clean GaAs(001)-(2×4)β2, neutral In atom on Ga's site, 2.55 nm² supercell by HSE06-D3(BJ)//r²SCAN+rVV10 (remark: r2SCAN+rVV10 missed its lab check) => segregation energy from the sixth atomic layer to the second atomic layer (a fourfold site) (negative if favourable) -0.11 eV, segregation energy from the sixth atomic layer to the second atomic layer (a threefold site) (negative if favourable) -0.10 eV, segregation energy from the sixth atomic layer to the fourth atomic layer (negative if favourable) -0.15 eV
clean GaAs(001)-β2(2×4), neutral Si atom on Ga's site, 2.55 nm² cell by HSE06-D3(BJ)//r²SCAN+rVV10 (remark: r2SCAN+rVV10 missed its lab check; the reference has a trapped carrier, so it depends on that one's depth) => segregation energy from the sixth atomic layer to the second atomic layer (a fourfold site) (negative if favourable) -0.32 eV, segregation energy from the sixth atomic layer to the second atomic layer (a threefold site) (negative if favourable) -0.21 eV